Computed values

crystal & space group & case & functional & remark & shortest W–Sb bond length, q = 0 [Å] & Δr(W) from the lattice site, q = 0 [Å] \\
\hline
ordered Ga0.5Al0.5Sb & P-4m2 & W_Al center, ordered alloy & r2SCAN+rVV10 & this charge state isn't settled & 2.64 & 0.03 \\